Relaxed structures from a DFT study of N on P's site at the In core of the 30° Shockley partial in InP (F-43m)

They can include metastable forms and reference structures, such as a clean host or a free molecule. Learned potentials proposed many of the starting structures, and made any amorphous part.

The defect in the perfect supercell (In288NP287), relaxed in r2SCAN:
576
Lattice="21.7031 -20.4618 0 21.7031 20.4618 0 0 0 16.707" pbc="T T T"
P 21.696 -17.91 -0.001
In 24.109 -17.054 -0.002
P 16.88 -14.501 -0.002
P 24.114 -14.496 -0.001
In 19.291 -13.645 -0.001
In 26.526 -13.64 -0.001
P 12.058 -11.087 0
P 19.293 -11.086 -0.001
P 26.531 -11.082 -0.002
In 14.47 -10.233 0
In 21.704 -10.232 0
P 14.47 -7.674 0
P 21.706 -7.673 0
In 9.646 -6.822 0
In 16.882 -6.82 0
In 24.118 -6.82 0
P 9.644 -4.263 0
P 16.883 -4.261 0
P 24.125 -4.262 0.001
In 4.814 -3.412 0
In 12.056 -3.409 0
In 19.296 -3.408 0.001
In 26.538 -3.411 0.001
P 4.819 -0.853 -0.001
P 12.057 -0.851 0
P 26.531 -0.853 -0.001
P 19.292 -0.849 0
In 7.231 0.002 -0.001
In 14.468 0.004 0
In 21.705 0.001 0.001
P 7.234 2.561 -0.001
P 14.468 2.563 0
P 21.704 2.559 0
P 28.94 2.553 0
In 9.645 3.418 -0.001
In 16.878 3.42 0
In 24.116 3.41 0
In 31.354 3.399 0.002
P 9.648 5.978 -0.001
P 24.115 5.968 0
P 31.352 5.958 0.001
In 19.291 6.825 -0.001
In 26.527 6.818 0.001
In 33.761 6.816 0
P 19.289 9.382 -0.001
P 26.526 9.377 0.001
In 21.701 10.232 0
In 28.939 10.226 0
P 21.698 12.79 -0.001
P 28.937 12.785 0
In 16.869 13.649 0.004
In 24.11 13.64 -0.001
P 24.102 16.198 -0.002
P 34.961 -4.259 2.004
In 20.496 -17.053 2.088
P 20.498 -14.495 2.088
P 27.731 -14.494 2.088
In 15.675 -13.647 2.087
In 22.91 -13.641 2.088
P 15.676 -11.088 2.088
P 22.913 -11.082 2.087
P 30.144 -11.081 2.088
In 10.852 -10.234 2.089
In 18.087 -10.232 2.088
In 25.325 -10.228 2.087
In 32.553 -10.221 2.09
P 10.852 -7.675 2.089
P 18.088 -7.674 2.088
P 25.328 -7.67 2.087
P 32.558 -7.667 2.083
In 13.264 -6.821 2.089
In 20.5 -6.819 2.089
In 27.741 -6.817 2.086
In 34.973 -6.811 2.085
P 6.023 -4.265 2.088
P 13.263 -4.262 2.089
P 20.503 -4.26 2.09
P 27.778 -4.26 2.072
In 8.436 -3.41 2.088
In 15.676 -3.408 2.089
In 22.917 -3.41 2.09
In 30.207 -3.416 2.053
In 37.371 -3.42 2.085
P 1.195 -0.855 2.085
P 8.438 -0.852 2.088
P 22.913 -0.852 2.089
P 30.157 -0.862 2.077
P 37.373 -0.858 2.083
P 15.675 -0.85 2.089
In 32.582 -0.058 2.053
In 3.609 -0.003 2.087
In 10.85 0.003 2.088
In 18.086 0.005 2.089
In 25.326 -0.001 2.088
In 39.78 -0.002 2.089
P 32.568 2.513 2.073
P 3.613 2.556 2.087
P 10.851 2.562 2.087
P 18.084 2.564 2.088
P 25.322 2.557 2.089
P 39.788 2.555 2.088
In 6.025 3.41 2.087
In 13.262 3.419 2.087
In 20.498 3.413 2.089
In 27.735 3.406 2.088
In 34.966 3.401 2.086
P 13.26 5.979 2.085
P 20.496 5.971 2.088
P 27.733 5.964 2.089
P 34.967 5.96 2.087
In 8.439 6.823 2.088
In 22.909 6.821 2.089
In 30.147 6.812 2.09
In 15.665 6.85 2.078
P 15.656 9.416 2.064
P 22.907 9.379 2.089
P 30.145 9.372 2.09
In 18.078 10.237 2.084
In 25.32 10.23 2.089
P 18.078 12.794 2.086
P 25.317 12.788 2.088
In 20.489 13.646 2.085
In 27.73 13.638 2.089
P 20.456 16.203 2.065
In 22.878 17.049 2.078
In 33.771 -3.418 4.134
P 21.702 -17.905 4.177
In 24.113 -17.052 4.176
P 16.882 -14.495 4.176
P 24.114 -14.494 4.176
In 19.293 -13.641 4.176
In 26.526 -13.641 4.176
P 12.059 -11.089 4.176
P 19.295 -11.083 4.176
P 26.527 -11.083 4.177
In 14.47 -10.233 4.176
In 21.706 -10.229 4.176
In 28.938 -10.23 4.176
P 14.47 -7.675 4.177
P 21.709 -7.67 4.176
P 28.941 -7.673 4.176
In 9.644 -6.822 4.177
In 16.882 -6.82 4.177
In 24.122 -6.819 4.176
In 31.354 -6.825 4.173
P 9.642 -4.264 4.178
P 16.885 -4.261 4.178
P 24.138 -4.261 4.172
P 31.362 -4.268 4.17
P 38.575 -4.262 4.176
In 4.809 -3.413 4.173
In 12.055 -3.409 4.177
In 19.298 -3.407 4.179
In 26.558 -3.413 4.165
P 4.817 -0.854 4.175
P 12.055 -0.851 4.176
P 26.538 -0.856 4.173
P 33.77 -0.863 4.17
P 40.991 -0.853 4.176
P 19.293 -0.848 4.178
In 7.229 -0.001 4.176
In 14.467 0.005 4.176
In 21.707 0.001 4.178
In 28.952 -0.01 4.171
In 36.178 -0.003 4.173
P 28.945 2.548 4.173
P 7.231 2.557 4.176
P 14.466 2.564 4.176
P 21.704 2.559 4.178
P 36.174 2.554 4.176
In 9.643 3.411 4.176
In 16.876 3.424 4.173
In 24.117 3.409 4.179
In 31.363 3.382 4.165
In 38.584 3.41 4.176
P 31.356 5.946 4.172
P 9.644 5.969 4.176
P 16.871 5.985 4.168
P 24.114 5.968 4.178
In 12.055 6.825 4.176
In 19.287 6.826 4.175
In 26.528 6.817 4.178
In 33.763 6.814 4.176
P 12.055 9.382 4.176
P 19.285 9.383 4.174
P 26.525 9.376 4.178
In 14.465 10.239 4.174
In 21.697 10.234 4.175
In 28.939 10.224 4.179
P 14.464 12.796 4.176
P 21.696 12.793 4.174
P 28.936 12.784 4.178
In 16.876 13.643 4.177
In 24.108 13.642 4.175
P 24.096 16.2 4.168
In 19.283 17.052 4.174
In 21.699 20.461 4.176
In 20.497 -17.052 6.265
P 20.498 -14.494 6.265
P 27.731 -14.494 6.265
In 15.676 -13.642 6.265
In 22.909 -13.641 6.265
P 15.677 -11.084 6.265
P 22.91 -11.082 6.265
P 30.143 -11.083 6.265
In 10.852 -10.236 6.265
In 18.089 -10.23 6.265
In 25.322 -10.23 6.265
P 10.851 -7.677 6.265
P 18.09 -7.671 6.265
P 25.325 -7.672 6.265
P 32.555 -7.673 6.265
In 13.263 -6.822 6.265
In 20.503 -6.817 6.265
In 27.738 -6.822 6.265
In 34.963 -6.813 6.265
P 6.015 -4.264 6.265
P 13.263 -4.263 6.265
P 20.513 -4.259 6.265
P 27.748 -4.264 6.265
P 34.956 -4.256 6.265
In 8.43 -3.412 6.265
In 15.675 -3.408 6.265
In 22.931 -3.41 6.265
In 30.161 -3.414 6.265
In 37.369 -3.41 6.265
P 1.201 -0.853 6.265
P 8.435 -0.853 6.265
P 22.918 -0.852 6.265
P 30.152 -0.858 6.265
P 37.378 -0.853 6.265
P 15.674 -0.848 6.265
In 3.613 -0.001 6.265
In 10.848 0.001 6.265
In 18.084 0.01 6.265
In 25.333 -0.005 6.265
In 32.565 -0.015 6.265
In 39.788 -0.001 6.265
P 32.563 2.543 6.265
P 3.615 2.557 6.265
P 10.849 2.559 6.265
P 18.08 2.57 6.265
P 25.328 2.553 6.265
P 39.789 2.557 6.265
In 6.027 3.41 6.265
In 13.26 3.414 6.265
In 20.495 3.414 6.265
In 27.742 3.401 6.265
In 34.971 3.405 6.265
P 13.26 5.972 6.265
P 20.492 5.973 6.265
P 27.736 5.96 6.265
P 34.968 5.964 6.265
In 8.439 6.822 6.265
In 15.671 6.828 6.265
In 22.906 6.823 6.265
In 30.152 6.8 6.265
P 15.669 9.386 6.265
P 22.902 9.382 6.265
P 30.147 9.363 6.265
In 10.851 10.232 6.265
In 18.082 10.234 6.265
In 25.316 10.231 6.265
P 18.082 12.791 6.265
P 25.314 12.79 6.265
In 20.493 13.643 6.265
In 27.728 13.64 6.265
P 20.488 16.201 6.265
In 22.9 17.051 6.265
P 21.702 -17.905 8.354
In 24.113 -17.052 8.354
P 16.882 -14.495 8.354
P 24.114 -14.494 8.354
In 19.293 -13.641 8.354
In 26.526 -13.641 8.354
P 12.059 -11.089 8.354
P 19.295 -11.083 8.354
P 26.527 -11.083 8.354
In 14.47 -10.233 8.354
In 21.706 -10.229 8.354
In 28.938 -10.23 8.354
P 14.47 -7.675 8.354
P 21.709 -7.67 8.354
P 28.941 -7.673 8.354
In 9.644 -6.822 8.353
In 16.882 -6.82 8.353
In 24.122 -6.819 8.355
In 31.354 -6.825 8.358
P 9.642 -4.264 8.353
P 16.885 -4.261 8.352
P 24.138 -4.261 8.358
P 31.362 -4.268 8.361
P 38.575 -4.262 8.354
In 4.809 -3.413 8.357
In 12.055 -3.409 8.353
In 19.298 -3.407 8.351
In 26.557 -3.413 8.365
In 33.771 -3.418 8.396
P 4.817 -0.854 8.355
P 12.055 -0.851 8.354
P 26.538 -0.856 8.357
P 33.77 -0.863 8.361
P 40.991 -0.853 8.354
P 19.293 -0.847 8.352
In 7.229 -0.001 8.354
In 14.467 0.005 8.354
In 21.707 0.001 8.352
In 28.952 -0.01 8.36
In 36.178 -0.003 8.357
P 28.945 2.548 8.357
P 7.231 2.557 8.354
P 14.466 2.564 8.355
P 21.704 2.559 8.352
P 36.174 2.554 8.354
In 9.643 3.411 8.354
In 16.875 3.424 8.357
In 24.117 3.409 8.351
In 31.363 3.382 8.365
In 38.584 3.41 8.354
P 31.356 5.946 8.358
P 9.644 5.969 8.354
P 16.871 5.985 8.362
P 24.114 5.968 8.352
In 12.055 6.825 8.354
In 19.287 6.825 8.355
In 26.528 6.817 8.352
In 33.762 6.814 8.354
P 12.055 9.382 8.355
P 19.284 9.383 8.356
P 26.525 9.376 8.352
In 14.465 10.239 8.356
In 21.697 10.234 8.355
In 28.939 10.224 8.351
P 14.464 12.796 8.354
P 21.696 12.793 8.356
P 28.936 12.784 8.352
In 16.876 13.643 8.353
In 24.108 13.642 8.355
P 24.095 16.2 8.362
In 19.283 17.052 8.356
In 21.699 20.461 8.354
In 20.496 -17.053 10.442
P 20.498 -14.495 10.443
P 27.731 -14.494 10.443
In 15.675 -13.647 10.443
In 22.91 -13.641 10.443
P 15.676 -11.088 10.443
P 22.913 -11.082 10.443
P 30.144 -11.081 10.442
In 10.852 -10.234 10.441
In 18.087 -10.232 10.442
In 25.325 -10.228 10.443
In 32.553 -10.221 10.441
P 10.852 -7.675 10.441
P 18.088 -7.674 10.442
P 25.328 -7.67 10.443
P 32.558 -7.667 10.448
In 13.263 -6.821 10.442
In 20.5 -6.819 10.442
In 27.741 -6.817 10.444
In 34.973 -6.811 10.446
P 6.023 -4.265 10.442
P 13.263 -4.262 10.441
P 20.503 -4.26 10.441
In 8.436 -3.41 10.442
In 15.676 -3.408 10.441
In 22.917 -3.41 10.441
In 37.371 -3.42 10.445
P 1.195 -0.855 10.445
P 8.438 -0.852 10.443
P 22.913 -0.852 10.441
P 37.373 -0.859 10.447
P 15.675 -0.85 10.442
In 3.609 -0.003 10.444
In 10.85 0.003 10.443
In 18.086 0.005 10.441
In 25.326 -0.001 10.442
In 39.78 -0.003 10.441
P 3.613 2.556 10.443
P 10.851 2.562 10.443
P 18.084 2.564 10.442
P 25.322 2.557 10.441
P 39.788 2.555 10.442
In 6.025 3.41 10.443
In 13.262 3.419 10.444
In 20.498 3.413 10.441
In 27.735 3.406 10.442
In 34.966 3.401 10.444
P 13.261 5.979 10.445
P 20.496 5.971 10.442
P 27.733 5.964 10.441
P 34.967 5.96 10.443
In 8.439 6.823 10.442
In 22.909 6.821 10.441
In 30.147 6.812 10.44
P 22.907 9.379 10.441
P 30.145 9.372 10.441
In 18.078 10.237 10.446
In 25.32 10.23 10.441
P 18.078 12.794 10.444
P 25.317 12.788 10.442
In 20.489 13.646 10.445
In 27.73 13.638 10.441
P 27.778 -4.26 10.458
P 34.962 -4.26 10.526
In 30.207 -3.416 10.477
P 30.157 -0.862 10.453
In 32.582 -0.058 10.477
P 32.568 2.513 10.457
In 15.665 6.85 10.452
P 15.656 9.416 10.466
P 20.456 16.203 10.466
In 22.878 17.049 10.452
P 21.696 -17.91 12.531
In 24.109 -17.054 12.532
P 16.88 -14.501 12.532
P 24.114 -14.496 12.531
In 19.291 -13.645 12.531
In 26.526 -13.64 12.532
P 12.058 -11.087 12.53
P 19.293 -11.086 12.531
P 26.531 -11.082 12.532
In 14.47 -10.233 12.53
In 21.704 -10.232 12.531
In 28.943 -10.227 12.533
P 14.47 -7.674 12.53
P 21.706 -7.673 12.53
P 28.944 -7.671 12.532
In 9.645 -6.822 12.53
In 16.882 -6.82 12.53
In 24.118 -6.82 12.53
In 31.352 -6.814 12.54
P 9.644 -4.263 12.53
P 16.883 -4.261 12.53
P 24.125 -4.262 12.529
In 4.814 -3.412 12.53
In 12.056 -3.409 12.53
In 19.296 -3.408 12.53
In 26.538 -3.411 12.529
P 4.819 -0.853 12.531
P 12.057 -0.851 12.53
P 26.531 -0.853 12.531
P 40.977 -0.86 12.532
P 19.292 -0.849 12.53
In 7.231 0.002 12.531
In 14.468 0.004 12.53
In 21.705 0.001 12.53
In 28.944 -0.005 12.536
In 36.167 -0.005 12.539
In 43.392 -0.007 12.533
P 7.234 2.561 12.531
P 14.468 2.563 12.531
P 21.704 2.559 12.53
P 28.94 2.553 12.531
P 36.171 2.55 12.532
In 9.645 3.418 12.532
In 16.878 3.42 12.53
In 24.116 3.41 12.53
In 31.354 3.399 12.528
In 38.582 3.402 12.533
P 9.648 5.978 12.531
P 16.876 5.98 12.532
P 24.115 5.968 12.53
P 31.352 5.958 12.529
In 12.058 6.837 12.533
In 19.29 6.825 12.531
In 26.527 6.818 12.529
In 33.761 6.816 12.53
P 12.057 9.399 12.532
P 19.289 9.382 12.531
P 26.526 9.377 12.53
In 21.701 10.232 12.53
In 28.939 10.226 12.53
P 21.698 12.789 12.531
P 28.937 12.785 12.53
In 16.869 13.649 12.526
In 24.11 13.64 12.531
P 24.102 16.198 12.532
P 31.437 -4.263 12.577
P 38.495 -4.262 12.578
P 33.79 -0.936 12.577
In 14.45 10.296 12.559
P 14.438 12.872 12.579
In 19.225 17.047 12.559
In 33.909 -3.516 12.78
In 20.477 -17.073 14.619
P 20.49 -14.51 14.619
P 27.743 -14.481 14.619
In 15.675 -13.644 14.619
In 22.902 -13.65 14.619
P 15.676 -11.086 14.619
P 22.908 -11.089 14.619
P 30.173 -11.05 14.619
In 10.852 -10.234 14.619
In 18.087 -10.232 14.619
In 25.32 -10.233 14.619
In 32.588 -10.168 14.619
P 10.852 -7.675 14.619
P 18.088 -7.673 14.619
P 25.322 -7.675 14.619
P 32.612 -7.593 14.619
In 13.264 -6.821 14.619
In 20.5 -6.819 14.619
In 27.734 -6.821 14.619
In 34.965 -6.508 14.618
P 6.023 -4.264 14.619
P 13.264 -4.263 14.619
P 20.503 -4.261 14.619
P 27.741 -4.264 14.619
N 34.965 -4.262 14.618
In 37.083 -3.514 14.618
In 8.436 -3.411 14.619
In 15.676 -3.409 14.619
In 22.917 -3.41 14.619
In 30.154 -3.421 14.619
P 1.199 -0.854 14.619
P 8.438 -0.852 14.619
P 22.911 -0.852 14.619
P 30.153 -0.86 14.619
P 37.321 -0.934 14.618
P 15.675 -0.85 14.619
In 39.741 -0.054 14.619
In 3.613 0.001 14.619
In 10.85 0.003 14.619
In 18.086 0.005 14.619
In 25.323 -0.001 14.619
In 32.569 -0.007 14.618
P 32.558 2.549 14.618
P 39.768 2.517 14.619
P 3.619 2.561 14.619
P 10.851 2.562 14.619
P 18.084 2.564 14.619
P 25.322 2.557 14.619
In 6.031 3.42 14.619
In 13.262 3.418 14.619
In 20.497 3.412 14.619
In 27.734 3.408 14.619
In 34.967 3.407 14.619
P 13.262 5.977 14.619
P 20.497 5.97 14.619
P 27.733 5.966 14.619
P 34.967 5.964 14.619
In 8.452 6.847 14.619
In 15.67 6.839 14.619
In 22.909 6.821 14.619
In 30.146 6.812 14.619
P 15.67 9.4 14.618
P 22.907 9.379 14.619
P 30.145 9.372 14.619
In 18.085 10.241 14.619
In 25.32 10.23 14.619
P 18.076 12.796 14.619
P 25.318 12.788 14.619
In 20.488 13.639 14.619
In 27.731 13.639 14.619
P 20.476 16.196 14.619
In 22.892 17.051 14.619
In 33.909 -3.516 16.457
In 28.943 -10.227 16.705
P 28.944 -7.67 16.705
In 31.351 -6.814 16.698
P 31.437 -4.263 16.66
P 38.495 -4.261 16.659
P 33.79 -0.935 16.66
P 40.976 -0.86 16.705
In 28.944 -0.005 16.701
In 36.167 -0.005 16.698
In 43.392 -0.007 16.704
P 36.171 2.55 16.705
In 38.582 3.402 16.705
P 16.876 5.98 16.705
In 12.058 6.837 16.704
P 12.057 9.399 16.705
In 14.45 10.296 16.678
P 14.437 12.872 16.659
In 19.225 17.047 16.678
